Relaxed structures from a DFT study of interstitial H in amorphous In-Sn-Zn oxide (In:Sn:Zn = 1:1:1)

They can include metastable forms and reference structures, such as a clean host or a free molecule. Learned potentials proposed many of the starting structures, and made any amorphous part.

A periodic cell (HIn20O90Sn20Zn20, charge -1), relaxed in HSE06:
151
Lattice="12.3666 0 0 0 12.3666 0 0 0 12.3666" pbc="T T T"
O 1.176 7.097 0.002
O 2.348 2.528 0.138
O 3.104 5.213 0.089
Zn 0.877 9.492 0.15
O 11.857 11.058 0.149
O 0.256 4.461 0.188
O 5.533 9.996 0.173
In 4.254 3.472 0.463
O 4.31 7.645 0.521
O 5.831 4.807 0.596
O 9.064 9.316 0.649
O 2.539 10.411 0.551
O 9.744 0.269 0.949
H 11.838 8.816 0.935
Zn 9.154 5.214 1.04
O 4.035 0.059 1.196
Zn 7.261 9.924 1.232
Sn 7.979 1.13 1.281
O 0.829 0.624 1.351
O 10.705 6.547 1.433
Sn 2.695 6.635 1.39
O 6.164 2.079 1.55
O 10.293 3.807 1.661
Zn 6.051 6.643 1.746
In 4.321 9.331 1.841
Sn 1.662 2.331 2.004
Sn 11.971 5.037 2.056
Sn 2.356 11.758 2.094
O 7.212 11.787 2.11
In 11.487 11.92 2.121
Zn 6.643 3.839 2.224
O 2.413 8.403 2.214
O 7.687 5.466 2.307
In 10.312 8.588 2.3
Zn 5.372 0.482 2.422
O 3.339 3.375 2.378
O 6.3 8.705 2.522
O 1.467 5.638 2.643
O 4.19 6.236 2.757
O 0.178 3.235 2.932
O 0.833 10.792 2.974
O 8.441 1.797 3.092
O 10.375 10.489 3.118
O 2.478 1.004 3.344
In 10.334 2.703 3.362
O 3.489 10.534 3.356
O 8.822 7.827 3.567
O 12.065 8.194 3.59
Zn 9.016 5.915 3.693
O 11.123 0.813 3.773
O 5.5 3.868 3.835
Sn 3.471 4.723 3.828
Sn 1.484 9.083 3.789
O 11 5.331 3.887
In 7.901 12.28 4.206
O 5.75 0.297 4.364
Sn 7.178 8.655 4.418
O 6.335 6.851 4.679
Zn 11.234 9.964 4.782
Zn 5.347 2.136 4.905
O 2.086 3.883 4.981
Zn 0.176 4.285 5.038
Zn 11.252 7.017 4.963
O 2.541 7.845 5.007
O 8.12 10.341 4.973
Zn 4.554 11.066 4.953
O 8.397 4.781 5.101
Zn 2.282 1.088 5.215
O 5.392 9.345 5.165
Sn 6.405 4.975 5.348
O 10.912 2.97 5.416
In 4.483 7.512 5.515
O 4.318 5.393 5.574
O 0.746 9.702 5.622
O 8.862 0.949 5.71
Sn 10.929 0.828 5.753
O 10.397 8.501 5.81
O 3.78 2.044 6.067
O 0.162 6.059 6.053
O 0.62 0.727 6.199
O 6.365 3.16 6.179
O 3.193 11.795 6.205
O 10.716 11.23 6.281
In 9.53 3.996 6.626
In 1.395 7.847 6.722
O 7.62 8.357 6.729
Sn 9.151 9.672 6.752
In 2.815 3.721 6.984
In 1.398 11.087 7.017
O 0.688 3.596 7.442
O 6.761 5.549 7.357
In 4.23 0.64 7.646
Zn 8.357 1.146 7.567
O 2.269 5.833 7.569
O 4.725 7.572 7.679
O 10.687 1.26 7.75
O 8.318 11.218 7.777
O 10.501 5.254 7.935
O 2.429 9.389 7.884
O 8.348 3.077 7.974
Sn 0.161 5.478 8.019
Sn 6.4 3.642 8.111
O 5.348 11.266 8.107
In 0.397 1.675 8.226
O 4.463 4.295 8.195
Sn 6.758 7.385 8.241
Zn 4.357 9.625 8.349
O 0.263 7.485 8.375
O 2.612 1.73 8.486
O 5.719 1.765 8.528
O 10.223 9.581 8.51
In 10.551 11.61 8.506
O 0.358 11.845 8.643
Sn 3.785 6.008 8.872
Sn 7.023 11.106 9.347
O 7.931 0.695 9.448
O 8.185 6.833 9.476
Zn 11.546 8.609 9.463
O 6.355 9.061 9.455
Zn 2.059 8.765 9.785
O 2.488 4.095 10.041
O 12.27 5.234 10.016
In 9.949 5.383 9.958
O 5.395 6.573 10.009
O 6.686 3.708 10.096
O 2.593 6.906 10.134
Zn 9.428 1.647 10.444
O 0.515 1.832 10.37
O 10.205 3.337 10.422
O 3.856 9.526 10.365
O 10.607 12.355 10.442
Sn 6.356 1.67 10.479
Sn 2.585 2.104 10.524
O 0.553 9.653 10.542
O 10.558 7.498 10.749
O 8.344 10.3 10.693
O 5.846 12.082 10.733
O 2.518 0.062 10.752
In 0.461 11.932 10.824
In 8.611 8.192 11.097
O 4.555 2.212 11.168
Zn 11.864 3.275 11.246
Sn 1.557 5.434 11.207
In 6.78 5.44 11.234
Sn 5.239 8.369 11.237
O 8.774 5.58 11.64
In 4.067 11.4 11.668
O 7.891 1.767 11.801
In 9.828 11.077 11.941
O 6.865 7.517 12.066
Zn 11.627 7.404 12.31

A periodic cell (In20O90Sn20Zn20), relaxed in r2SCAN:
150
Lattice="12.3666 0 0 0 12.3666 0 0 0 12.3666" pbc="T T T"
Zn 0.987 9.339 0.007
O 0.041 4.851 0.097
O 3.009 5.303 0.129
O 1.078 7.352 0.089
O 5.575 10.025 0.133
O 11.828 10.617 0.308
In 4.172 3.509 0.421
O 4.258 7.702 0.486
O 2.576 10.384 0.463
O 5.78 4.793 0.598
O 9.067 9.206 0.65
O 9.768 0.175 0.939
O 3.907 0.319 1.023
Zn 9.102 5.175 1.014
O 0.796 0.505 1.121
Zn 7.287 9.885 1.19
Sn 7.968 1.038 1.274
Sn 2.682 6.75 1.426
O 10.668 6.624 1.452
O 6.164 1.979 1.57
O 10.286 3.858 1.652
Zn 6.057 6.594 1.819
Sn 1.619 2.236 1.867
In 4.46 9.33 1.854
Sn 2.395 11.717 1.993
Sn 11.956 5.084 2.128
O 7.183 11.697 2.095
In 11.526 11.809 2.119
Zn 6.625 3.75 2.17
O 3.287 3.304 2.307
O 7.654 5.405 2.291
O 2.539 8.51 2.336
In 10.208 8.536 2.33
Zn 5.286 0.324 2.368
O 6.381 8.609 2.495
O 1.477 5.689 2.672
O 4.189 6.225 2.734
O 0.159 3.2 2.769
O 0.94 10.762 3.011
O 8.483 1.721 3.074
O 3.931 10.892 3.092
O 10.384 10.421 3.153
O 2.303 0.951 3.269
In 10.376 2.625 3.277
O 11.997 8.066 3.494
O 11.178 0.743 3.743
Sn 3.403 4.68 3.747
Zn 8.994 5.835 3.669
O 8.819 7.746 3.669
O 5.455 3.833 3.769
Sn 1.346 8.975 3.809
O 10.979 5.304 3.926
In 7.891 12.273 4.225
O 5.781 0.288 4.359
Sn 7.159 8.613 4.458
O 6.277 6.801 4.651
Zn 5.359 2.107 4.819
Zn 11.178 9.97 4.833
O 2.017 3.799 4.894
Zn 4.599 11.078 4.945
O 8.359 4.684 5.029
Zn 11.158 6.992 4.996
O 2.483 7.798 5.003
O 8.117 10.321 4.979
Zn 2.272 1.105 5.141
Zn 0.148 4.241 5.13
O 5.325 9.303 5.101
Sn 6.364 4.916 5.297
O 10.936 2.927 5.355
O 4.234 5.311 5.534
In 4.429 7.449 5.501
O 0.672 9.665 5.621
Sn 10.933 0.808 5.735
O 8.87 0.973 5.724
O 10.406 8.491 5.866
O 3.785 2.031 5.981
O 0.149 6.074 6.023
O 6.365 3.101 6.143
O 3.196 11.79 6.134
O 0.628 0.719 6.164
O 10.711 11.219 6.312
In 9.502 3.911 6.544
O 7.586 8.34 6.697
In 1.391 7.839 6.753
Sn 9.121 9.669 6.781
In 2.845 3.746 6.871
In 1.391 11.104 6.972
O 0.672 3.604 7.343
O 6.763 5.52 7.292
In 4.257 0.651 7.58
Zn 8.395 1.129 7.607
O 2.252 5.83 7.568
O 4.683 7.56 7.654
O 10.682 1.259 7.756
O 2.438 9.414 7.827
O 8.304 11.243 7.774
O 10.472 5.205 7.861
O 8.368 3.08 7.995
Sn 0.13 5.47 7.981
Sn 6.406 3.62 8.078
O 4.479 4.267 8.132
O 5.356 11.264 8.079
In 0.409 1.685 8.178
Sn 6.694 7.345 8.2
Zn 4.381 9.613 8.267
O 2.64 1.809 8.414
O 0.234 7.474 8.388
O 5.763 1.732 8.528
In 10.596 11.614 8.541
O 10.182 9.589 8.559
O 0.39 11.875 8.64
Sn 3.719 5.902 8.944
O 8.131 6.764 9.433
O 6.366 9.041 9.426
Sn 7.027 11.105 9.356
O 8.008 0.689 9.502
Zn 11.542 8.62 9.459
Zn 2.09 8.869 9.717
In 9.76 5.273 9.825
O 2.619 4.265 10.026
O 12.305 5.192 9.976
O 5.346 6.556 9.997
O 6.713 3.727 10.08
O 2.569 7.017 10.143
O 0.526 1.95 10.298
O 3.872 9.593 10.302
Sn 2.592 2.164 10.44
Zn 9.486 1.596 10.535
Sn 6.391 1.7 10.496
O 10.188 3.321 10.451
O 0.555 9.718 10.455
O 10.723 12.301 10.543
O 2.51 0.116 10.693
O 10.55 7.449 10.666
O 8.329 10.262 10.719
O 5.872 12.115 10.738
In 0.499 11.912 10.886
O 4.537 2.268 11.136
Zn 11.915 3.411 11.146
In 8.601 8.123 11.072
In 6.734 5.45 11.245
Sn 1.562 5.569 11.176
Sn 5.221 8.397 11.201
O 8.767 5.627 11.629
In 4.073 11.448 11.625
O 7.929 1.821 11.834
O 6.829 7.508 12.047
In 9.862 10.951 11.957
Zn 11.531 6.838 12.125
O 2.156 2.736 12.363

A periodic cell (HIn20O90Sn20Zn20, charge +1), relaxed in r2SCAN:
151
Lattice="12.3666 0 0 0 12.3666 0 0 0 12.3666" pbc="T T T"
O 1.009 7.041 0.131
O 5.594 10 0.115
O 2.671 2.221 0.161
O 3.138 5.308 0.16
O 2.021 10.924 0.218
O 0.548 4.135 0.374
H 1.823 9.998 0.43
In 4.329 3.53 0.508
O 5.92 4.846 0.55
O 4.35 7.76 0.595
O 9.753 0.252 0.726
O 8.898 9.236 0.677
O 11.55 10.05 0.815
Zn 9.108 5.176 1.012
O 10.76 6.574 1.149
O 0.643 0.707 1.286
Sn 7.966 1.125 1.266
Zn 7.256 9.999 1.254
Sn 2.697 6.813 1.412
O 4.127 11.867 1.369
O 6.075 2.066 1.541
O 10.361 3.864 1.582
Zn 6.03 6.708 1.721
Sn 1.534 2.516 1.816
Sn 11.996 5.191 2.045
O 2.343 8.724 1.96
In 4.421 9.512 1.953
O 7.221 11.818 2.125
Sn 2.225 11.88 2.13
Zn 6.669 3.857 2.205
O 7.693 5.527 2.248
In 10.321 8.727 2.208
In 11.395 11.899 2.18
O 3.212 3.548 2.323
Zn 5.358 0.482 2.443
O 6.309 8.798 2.556
O 1.48 5.821 2.715
O 4.172 6.398 2.806
O 8.472 1.85 3.038
O 0.177 3.385 3.005
O 0.754 10.958 3.1
O 2.464 1.174 3.211
O 10.177 10.609 3.247
In 10.389 2.773 3.309
O 12.047 8.295 3.489
O 3.302 10.526 3.499
Zn 9.006 6.038 3.622
O 8.854 7.932 3.557
Sn 1.514 9.178 3.747
O 11.128 0.88 3.769
O 5.464 3.921 3.759
Sn 3.366 4.84 3.814
O 10.959 5.483 3.821
In 7.972 12.348 4.235
O 5.765 0.326 4.367
Sn 7.192 8.715 4.451
O 6.322 6.913 4.655
Zn 5.351 2.189 4.83
Zn 11.223 10.015 4.782
O 8.373 4.816 4.947
Zn 11.223 7.124 4.916
O 2.477 7.787 4.918
O 2.046 3.926 5.022
Zn 0.162 4.356 5.04
Zn 4.56 11.122 4.974
Zn 2.298 1.239 5.128
O 8.06 10.43 5.051
O 5.365 9.395 5.168
Sn 6.377 5.023 5.267
O 10.97 3.043 5.387
In 4.443 7.559 5.499
O 4.295 5.423 5.571
O 0.733 9.682 5.61
O 8.918 1.071 5.743
Sn 10.984 0.887 5.765
O 10.417 8.566 5.855
O 3.823 2.114 6.023
O 6.431 3.188 6.1
O 0.005 6.066 6.128
O 0.677 0.817 6.178
O 3.236 11.879 6.197
O 10.768 11.28 6.322
In 9.53 4.092 6.444
In 1.348 7.8 6.702
O 7.633 8.411 6.734
Sn 9.142 9.784 6.747
In 1.448 11.112 6.927
In 2.801 3.769 6.998
O 6.809 5.576 7.292
In 4.285 0.706 7.633
O 0.656 3.657 7.589
O 2.227 5.872 7.603
Zn 8.532 1.147 7.671
O 4.719 7.611 7.694
O 10.748 1.251 7.812
O 8.306 11.354 7.775
O 8.437 3.166 7.929
O 2.423 9.366 7.852
Sn 6.391 3.68 8.019
O 10.398 5.094 8.063
Sn 0.018 5.484 8.146
O 4.486 4.326 8.226
Sn 6.743 7.414 8.216
O 5.331 11.309 8.216
In 0.46 1.699 8.282
Zn 4.341 9.655 8.335
O 2.701 1.905 8.418
O 0.231 7.47 8.444
O 5.896 1.774 8.511
O 10.134 9.641 8.537
In 10.712 11.619 8.581
O 0.514 11.867 8.622
Sn 3.726 6.021 8.935
Zn 11.488 8.656 9.366
Sn 7.067 11.177 9.373
O 6.413 9.084 9.512
O 8.154 0.749 9.602
In 9.28 4.235 9.641
O 8.069 6.781 9.553
Zn 2.055 8.804 9.756
O 7.05 3.834 9.981
O 2.518 4.199 10.067
O 5.328 6.581 10.062
O 2.543 6.974 10.21
O 12.162 5.295 10.296
O 0.738 1.771 10.436
O 10.453 2.789 10.441
O 3.845 9.556 10.39
O 2.876 0.11 10.482
Sn 6.543 1.773 10.484
Sn 2.784 2.178 10.466
O 0.54 9.686 10.517
O 8.384 10.398 10.699
O 10.999 12.023 10.656
In 0.845 11.828 10.787
O 6.016 12.211 10.84
Zn 9.644 1.178 10.973
O 4.758 2.516 11.025
O 10.63 8.104 11.028
In 8.529 8.31 10.978
In 6.879 5.548 11.201
Sn 5.241 8.36 11.243
Sn 1.585 5.477 11.296
Zn 12.004 3.153 11.357
O 9.066 5.335 11.462
Zn 10.862 6.256 11.509
In 4.222 11.412 11.599
O 7.978 2.037 11.899
In 9.964 10.774 12.009
O 6.903 7.484 12.092
Zn 12.358 8.643 12.123

A periodic cell (HIn20O90Sn20Zn20, charge +1), relaxed in HSE06:
151
Lattice="12.3666 0 0 0 12.3666 0 0 0 12.3666" pbc="T T T"
O 1.041 7.059 0.083
O 5.569 9.99 0.126
O 2.652 2.237 0.179
O 3.124 5.323 0.15
O 2.004 10.919 0.244
O 0.531 4.155 0.359
In 4.291 3.572 0.469
O 5.907 4.846 0.519
H 1.815 9.999 0.469
O 4.341 7.75 0.595
O 9.763 0.236 0.73
O 8.892 9.246 0.68
O 11.527 10.043 0.814
Zn 9.124 5.158 0.987
O 10.769 6.547 1.119
O 0.656 0.718 1.329
Sn 7.99 1.117 1.281
Zn 7.242 10.002 1.26
Sn 2.673 6.804 1.41
O 4.12 11.886 1.361
O 6.135 2.068 1.574
O 10.358 3.85 1.609
Zn 6.027 6.708 1.69
Sn 1.558 2.512 1.848
Sn 11.986 5.179 2.024
O 2.349 8.708 1.979
In 4.409 9.49 1.952
O 7.229 11.82 2.123
Sn 2.235 11.886 2.132
Zn 6.635 3.874 2.195
O 7.697 5.515 2.22
In 10.309 8.756 2.221
In 11.411 11.898 2.188
O 3.228 3.561 2.322
Zn 5.377 0.483 2.429
O 6.296 8.803 2.56
O 1.442 5.828 2.679
O 4.149 6.387 2.799
O 8.539 1.784 3.049
O 0.193 3.389 2.998
O 0.775 10.953 3.09
O 2.481 1.171 3.222
O 10.192 10.624 3.247
In 10.427 2.743 3.309
O 8.844 7.933 3.538
O 12.043 8.324 3.492
O 3.314 10.526 3.482
Zn 8.997 6.027 3.606
Sn 1.512 9.182 3.746
O 11.183 0.874 3.789
O 5.472 3.944 3.789
Sn 3.42 4.828 3.826
O 10.964 5.497 3.803
In 7.971 12.347 4.244
O 5.777 0.343 4.367
Sn 7.198 8.72 4.438
O 6.335 6.928 4.663
Zn 11.226 10.018 4.791
Zn 5.36 2.199 4.865
Zn 11.227 7.134 4.909
O 2.486 7.822 4.929
O 2.075 3.976 5.03
Zn 0.176 4.389 5.002
O 8.368 4.864 4.995
O 8.065 10.426 5.037
Zn 4.566 11.128 4.964
Zn 2.306 1.215 5.144
O 5.38 9.401 5.157
Sn 6.382 5.051 5.301
O 10.966 3.046 5.383
In 4.452 7.582 5.476
O 4.321 5.462 5.572
O 0.745 9.685 5.614
O 8.93 1.061 5.746
Sn 10.991 0.888 5.771
O 10.39 8.575 5.84
O 3.814 2.125 6.045
O 6.419 3.224 6.129
O 0.003 6.069 6.13
O 0.677 0.815 6.192
O 3.241 11.885 6.201
O 10.757 11.291 6.318
In 9.53 4.079 6.446
In 1.354 7.796 6.699
O 7.634 8.427 6.742
Sn 9.137 9.793 6.742
In 1.47 11.097 6.929
In 2.789 3.772 7.021
O 6.78 5.597 7.33
In 4.282 0.718 7.642
O 0.674 3.658 7.613
O 2.234 5.882 7.587
Zn 8.532 1.142 7.669
O 4.733 7.624 7.676
O 10.766 1.241 7.814
O 8.287 11.339 7.772
O 8.424 3.176 7.93
O 2.431 9.357 7.856
Sn 6.375 3.698 8.043
O 10.404 5.058 8.067
Sn 0.013 5.482 8.138
O 4.466 4.349 8.247
Sn 6.752 7.447 8.221
O 5.327 11.337 8.217
In 0.478 1.688 8.277
O 2.701 1.878 8.441
O 0.223 7.463 8.421
Zn 4.345 9.68 8.369
O 5.869 1.804 8.528
O 10.149 9.656 8.51
In 10.741 11.611 8.563
O 0.527 11.851 8.606
Sn 3.763 6.094 8.859
Zn 11.473 8.64 9.355
Sn 7.063 11.176 9.368
O 6.37 9.111 9.497
O 8.124 0.743 9.587
In 9.288 4.192 9.641
O 8.056 6.833 9.564
Zn 2.051 8.781 9.76
O 7.04 3.828 9.99
O 2.46 4.12 10.111
O 5.329 6.607 10.052
O 2.555 6.937 10.166
O 12.172 5.311 10.268
O 0.725 1.714 10.429
O 3.834 9.546 10.411
O 2.861 0.092 10.521
Sn 6.524 1.757 10.488
Sn 2.762 2.146 10.49
O 10.446 2.78 10.48
O 0.536 9.676 10.507
O 10.99 11.995 10.639
O 8.376 10.388 10.693
In 0.841 11.796 10.765
O 6.001 12.195 10.822
Zn 9.631 1.156 10.954
O 10.617 8.096 11.019
In 8.529 8.318 11.002
O 4.743 2.473 11.054
In 6.879 5.561 11.178
Sn 5.23 8.359 11.25
Sn 1.587 5.469 11.274
Zn 12.033 3.118 11.353
O 9.053 5.321 11.431
Zn 10.862 6.243 11.484
In 4.222 11.409 11.611
O 7.962 1.972 11.894
In 9.954 10.776 12.009
O 6.892 7.487 12.082
Zn 12.338 8.64 12.115

A periodic cell (HIn20O90Sn20Zn20, charge +1), relaxed in r2SCAN:
151
Lattice="12.3666 0 0 0 12.3666 0 0 0 12.3666" pbc="T T T"
O 1.091 6.996 0.024
O 5.691 9.967 0.067
O 2.717 2.086 0.215
O 3.269 5.236 0.162
O 2.078 10.986 0.175
Zn 0.995 9.255 0.257
O 0.638 4.078 0.381
O 4.135 7.918 0.473
O 9.744 0.279 0.647
O 8.983 9.05 0.649
In 4.401 3.317 0.68
O 5.884 4.74 0.83
O 11.607 9.991 0.819
Zn 9.237 5.26 0.857
O 10.87 6.595 1.15
Zn 7.385 9.987 1.148
Sn 7.979 1.086 1.209
O 0.559 0.704 1.294
Sn 2.735 6.767 1.376
O 4.189 11.722 1.43
O 6.014 1.958 1.539
O 10.415 3.913 1.538
Sn 1.52 2.448 1.828
O 2.128 8.65 1.889
In 4.472 9.493 1.897
Sn 12.048 5.141 2.044
Zn 6.184 6.599 2.031
Sn 2.184 11.809 2.033
In 11.292 11.851 2.071
O 7.857 5.44 2.228
In 10.396 8.677 2.189
O 7.303 11.794 2.155
Zn 6.893 3.682 2.329
O 3.182 3.493 2.405
Zn 5.384 0.389 2.466
O 6.383 8.734 2.477
O 1.532 5.78 2.69
O 4.181 6.45 2.818
O 8.349 2.078 2.93
O 0.176 3.333 3.024
O 0.727 10.937 3.082
O 2.475 1.07 3.169
O 10.201 10.527 3.23
In 10.367 2.79 3.267
O 3.283 10.373 3.469
Zn 9.078 5.963 3.629
O 8.941 7.872 3.593
O 12.03 8.257 3.569
O 10.901 0.832 3.717
Sn 1.49 9.158 3.74
O 5.522 3.907 3.759
Sn 3.344 4.857 3.82
O 11.045 5.458 3.849
In 7.964 0.053 4.236
O 5.768 0.32 4.388
Sn 7.252 8.689 4.388
O 6.363 6.852 4.483
Zn 5.337 2.196 4.833
Zn 11.201 9.964 4.792
O 2.446 7.75 4.905
Zn 4.566 11.077 4.91
O 8.421 4.822 5.027
Zn 11.131 7.132 4.964
O 5.399 9.363 5.044
O 8.047 10.465 4.952
Zn 2.322 1.11 5.09
O 2.019 4.044 5.085
Zn 0.126 4.39 5.064
Sn 6.407 5.011 5.275
In 4.454 7.559 5.332
O 10.964 3.037 5.384
O 4.323 5.447 5.545
O 0.717 9.648 5.633
Sn 10.976 0.891 5.733
O 8.902 1.114 5.761
O 3.794 2.071 5.994
O 10.361 8.555 5.973
O 0.673 0.766 6.132
O 6.427 3.184 6.127
O 12.297 6.111 6.246
O 3.271 11.824 6.167
O 10.721 11.287 6.275
In 9.543 4.033 6.529
O 7.584 8.442 6.596
In 1.313 7.784 6.693
Sn 9.04 9.911 6.676
In 1.51 11.049 6.918
In 2.779 3.69 7.022
O 6.808 5.587 7.3
In 4.301 0.666 7.649
O 0.637 3.605 7.576
O 4.728 7.621 7.569
Zn 8.557 1.089 7.739
O 2.121 5.931 7.662
O 8.127 11.408 7.712
O 10.792 1.185 7.813
O 2.393 9.266 7.891
O 8.451 3.142 8.02
Sn 6.389 3.68 8.041
Sn 6.776 7.46 8.146
O 4.457 4.357 8.171
O 10.403 5.107 8.165
Sn 0.055 5.41 8.22
In 0.502 1.641 8.285
Zn 4.358 9.655 8.336
O 5.324 11.307 8.257
O 2.712 1.883 8.397
O 12.204 7.572 8.426
O 5.894 1.778 8.534
O 10.005 9.692 8.452
In 10.889 11.519 8.529
O 0.63 11.824 8.613
Zn 10.217 7.819 8.73
Sn 3.814 6.138 8.764
O 8.438 7.115 9.177
H 0.08 8.026 9.257
O 6.311 9.055 9.421
Sn 7.11 11.106 9.445
O 8.201 0.684 9.689
In 9.264 4.245 9.786
O 5.474 6.553 9.929
Zn 2.123 8.846 9.875
O 7.013 3.847 9.989
O 2.484 4.067 10.019
O 2.66 6.95 10.155
O 12.297 5.421 10.292
O 2.995 0.102 10.375
O 3.877 9.58 10.372
O 0.766 1.704 10.455
Sn 6.561 1.727 10.495
Sn 2.834 2.128 10.49
O 10.423 2.778 10.585
O 11.062 11.907 10.612
O 0.644 9.656 10.686
O 10.536 8.149 10.76
O 8.334 10.165 10.752
In 0.948 11.804 10.819
O 6.035 12.18 10.884
Zn 9.717 1.044 11.071
O 4.795 2.541 11.059
In 8.493 7.929 11.182
Sn 5.248 8.361 11.209
Sn 1.745 5.39 11.263
Zn 12.033 3.081 11.422
In 6.581 5.33 11.392
O 8.749 5.55 11.397
In 10.299 10.198 11.57
In 4.212 11.389 11.638
Zn 11.593 6.924 11.705
O 7.92 2.142 11.924
O 6.736 7.333 12.129

A periodic cell (HIn20O90Sn20Zn20, charge +1), relaxed in HSE06:
151
Lattice="12.3666 0 0 0 12.3666 0 0 0 12.3666" pbc="T T T"
O 1.103 6.997 0.008
O 5.667 9.953 0.07
O 2.702 2.108 0.226
O 3.238 5.228 0.17
O 2.069 10.995 0.187
Zn 0.991 9.266 0.267
O 0.612 4.082 0.381
O 4.151 7.887 0.484
O 8.975 9.072 0.648
O 9.754 0.261 0.653
In 4.381 3.341 0.656
O 5.862 4.76 0.783
Zn 9.241 5.255 0.846
O 11.597 9.993 0.822
O 10.87 6.578 1.141
Sn 8.002 1.076 1.224
Zn 7.363 9.984 1.16
O 0.571 0.72 1.324
Sn 2.72 6.755 1.376
O 4.183 11.732 1.42
O 6.045 1.996 1.556
O 10.398 3.91 1.587
Sn 1.533 2.455 1.848
O 2.142 8.637 1.894
In 4.453 9.483 1.885
Sn 12.037 5.136 2.04
Zn 6.172 6.609 2.027
Sn 2.19 11.823 2.027
O 7.288 11.8 2.138
In 11.312 11.854 2.079
O 7.842 5.427 2.217
In 10.382 8.698 2.195
Zn 6.835 3.715 2.307
Zn 5.395 0.405 2.44
O 3.194 3.497 2.411
O 6.358 8.735 2.485
O 1.512 5.775 2.672
O 4.162 6.431 2.815
O 8.405 1.976 2.965
O 0.188 3.343 3.024
O 0.752 10.932 3.066
O 2.481 1.07 3.172
O 10.216 10.542 3.222
In 10.397 2.753 3.274
O 3.293 10.369 3.452
Zn 9.066 5.954 3.623
O 8.918 7.873 3.567
O 12.034 8.283 3.558
O 10.992 0.834 3.74
Sn 1.498 9.163 3.731
O 5.518 3.928 3.788
Sn 3.371 4.85 3.828
O 11.048 5.479 3.845
In 7.945 0.06 4.24
O 5.767 0.336 4.375
Sn 7.25 8.691 4.385
O 6.363 6.861 4.492
Zn 11.209 9.975 4.791
Zn 5.338 2.205 4.86
O 2.458 7.78 4.908
O 8.048 10.466 4.932
Zn 4.566 11.078 4.901
Zn 0.135 4.408 5.041
Zn 11.149 7.15 4.955
O 5.408 9.364 5.047
Zn 2.321 1.099 5.097
O 2.041 4.075 5.097
O 8.409 4.863 5.07
Sn 6.402 5.034 5.302
In 4.458 7.574 5.327
O 10.954 3.039 5.386
O 4.333 5.476 5.544
O 0.734 9.65 5.629
Sn 10.984 0.889 5.743
O 8.917 1.096 5.758
O 10.338 8.575 5.938
O 3.786 2.072 6.013
O 0.673 0.768 6.149
O 6.414 3.214 6.149
O 12.308 6.12 6.25
O 3.271 11.823 6.172
O 10.717 11.295 6.274
In 9.54 4.029 6.53
O 7.585 8.454 6.594
In 1.326 7.78 6.687
Sn 9.036 9.924 6.658
In 1.526 11.034 6.917
In 2.775 3.685 7.039
O 6.779 5.601 7.328
O 0.662 3.606 7.602
O 4.74 7.63 7.566
In 4.296 0.67 7.655
Zn 8.551 1.079 7.73
O 2.124 5.947 7.671
O 8.095 11.392 7.694
O 10.81 1.173 7.816
O 2.393 9.255 7.887
O 8.439 3.154 8.019
Sn 6.378 3.69 8.06
Sn 6.783 7.481 8.143
O 4.441 4.369 8.182
O 10.421 5.061 8.166
Sn 0.059 5.411 8.211
In 0.517 1.63 8.278
Zn 4.363 9.658 8.349
O 5.312 11.319 8.257
O 2.716 1.865 8.415
O 12.199 7.571 8.415
O 10.002 9.714 8.422
O 5.874 1.795 8.539
In 10.911 11.511 8.52
O 0.64 11.807 8.598
Sn 3.83 6.162 8.74
Zn 10.223 7.858 8.752
O 8.435 7.15 9.175
H 0.084 8.013 9.243
O 6.306 9.062 9.418
Sn 7.102 11.104 9.428
O 8.176 0.674 9.668
In 9.274 4.212 9.784
O 5.473 6.566 9.927
Zn 2.134 8.818 9.873
O 6.998 3.828 9.998
O 2.452 4.021 10.059
O 2.682 6.92 10.15
O 12.317 5.451 10.268
O 2.985 0.089 10.402
O 0.763 1.661 10.446
O 3.882 9.564 10.381
Sn 6.544 1.706 10.49
Sn 2.82 2.103 10.507
O 10.415 2.77 10.618
O 11.062 11.884 10.598
O 0.671 9.649 10.687
O 8.335 10.176 10.731
O 10.527 8.174 10.778
In 0.953 11.774 10.8
O 6.022 12.16 10.858
Zn 9.7 1.026 11.061
O 4.782 2.49 11.077
In 8.486 7.976 11.161
Sn 5.241 8.35 11.213
Sn 1.739 5.383 11.258
Zn 12.052 3.032 11.426
In 6.605 5.348 11.368
O 8.753 5.522 11.375
In 10.279 10.222 11.597
In 4.213 11.379 11.638
Zn 11.595 6.929 11.701
O 7.908 2.068 11.916
O 6.754 7.348 12.095
